Simulation summary

| formula | space group | functional | ρ [g/cm³] | mean NN distance [Å] | lattice parameter a [Å] | c lattice constant [Å] | mean bond length between the In site and its 4 nearest neighbours [Å] |
|---|---|---|---|---|---|---|---|
| tetragonal In2GaAs2Sb | I-4m2 | DFT (PBEsol) | 5.583 | 2.602 | 4.310 | 18.28 | 2.705 |